First-principles data

According to r2SCAN, CaPdAu4 intermetallic (space group F-43m) has a formation energy from the elements of -0.44 eV per atom.
According to PBEsol, Hg2Al intermetallic (space group Cmmm) has a formation energy from the elements of 0.10 eV per atom.
According to rev-vdW-DF2, lutetium aluminum niobium oxide (LuAlNb2O8) (space group Cm) (remark: doubtful: it includes the strain energy of another functional's geometry) has a formation energy from the elements of -3.00 eV per atom.
At the AM05 level, ordered Rb0.5Cs0.5Au2P (space group I-4m2) shows a formation energy from the elements of -0.40 eV per atom.
According to PET-OMAD-S (machine-learned potential), CaAl2Si2-type As2BaMg2 (space group P-3m1) has a formation energy from the elements of -0.94 eV per atom.
According to HSE06, potassium sodium arsenide (K2NaAs) (space group F-43m) has a formation energy from the elements of -0.36 eV per atom.
According to MS-B86bl, vanadium rhodium silicide (V6RhSi) (space group Pm-3) has a formation energy from the elements of -0.40 eV per atom.
At the r2SCAN level, ordered Cd0.2Mg0.8S0.4Se0.6 (space group R3m) shows a formation energy from the elements of -1.38 eV per atom.
At the HSE06 level, magnesium lanthanum titanium oxide (MgLa2TiO6) (space group R-3) (remark: doubtful: it includes the strain energy of another functional's geometry) shows a formation energy from the elements of -3.39 eV per atom.
According to vdW-DF3-opt1, titanium telluride (TiTe3) (space group P21/m) has a formation energy from the elements of -0.52 eV per atom.
At the PBEsol level, titanium gallium boride (Ti3GaB) (space group Pm-3m) shows a formation energy from the elements of -0.44 eV per atom.
According to PBEsol, Rb2K2CdBi2 intermetallic (space group R-3m) has a formation energy from the elements of -0.34 eV per atom.
At the PBEsol level, Ti3IrGa5 intermetallic (space group P-62m) shows a formation energy from the elements of -0.52 eV per atom.
According to mBEEF, Ga2TaNbO8 (space group P2) has a formation energy from the elements of -2.60 eV per atom.
At the LDA level, ordered Cd0.2Zn0.8Se0.4Te0.6 (space group R3m) (remark: doubtful: it includes the strain energy of another functional's geometry) shows a formation energy from the elements of -0.45 eV per atom.
At the HSE06 level, HfPd2 intermetallic (space group P6/mmm) shows a formation energy from the elements of -0.61 eV per atom.
According to LDA, hexagonal CoGeMn has a formation energy from the elements of -0.19 eV per atom.
At the BEEF-vdW level, Cu3S3TaTe (space group R3m) shows a formation energy from the elements of -0.56 eV per atom.
According to LDA+SOC, Hf2Cu (space group P4/mmm) (remark: doubtful: it includes the strain energy of another functional's geometry) has a formation energy from the elements of -0.08 eV per atom.
At the r2SCAN+D3(BJ) level, ScSBr (space group C2/m) shows a formation energy from the elements of -2.11 eV per atom.
At the RPA@r2SCAN level, Ta2GaB (space group R3m) shows a formation energy from the elements of -0.50 eV per atom.
According to HSE06, Li6NI3 (space group P-3m1) has a formation energy from the elements of -0.95 eV per atom.
At the optPBE-vdW level, beryllium cadmium zinc selenide (BeCdZn3Se5) (space group Imm2) shows a formation energy from the elements of -0.69 eV per atom.
At the PET-OMat-S (machine-learned potential) level, Al2Se2Te (space group I41md) shows a formation energy from the elements of -0.74 eV per atom.
According to PET-MAD-S 1.6 (machine-learned potential), hafnium tin sulfide (HfSn3S8) (space group R-3m) has a formation energy from the elements of -0.82 eV per atom.
According to HSE06, Zr2Ti2PbSn intermetallic (space group I4mm) has a formation energy from the elements of -0.36 eV per atom.
According to LDA, CHfSbTi (space group P63mc) has a formation energy from the elements of -0.81 eV per atom.
At the LDA level, sodium strontium tin bromide (Na2SrSnBr6) (space group R3) shows a formation energy from the elements of -1.74 eV per atom.
According to HSE06, Zr4NiSn (space group I422) (remark: doubtful: it includes the strain energy of another functional's geometry) has a formation energy from the elements of -0.32 eV per atom.
According to HSE06, WRuIr2 intermetallic (space group I-4m2) has a formation energy from the elements of -0.23 eV per atom.
At the LDA level, magnesium yttrium zirconium carbide (MgYZr2C) (space group P4/mmm) shows a formation energy from the elements of -0.30 eV per atom.
At the MACE-MPA-0 (machine-learned potential) level, Al3Bi2O6Sb (space group C2/m) shows a formation energy from the elements of -2.04 eV per atom.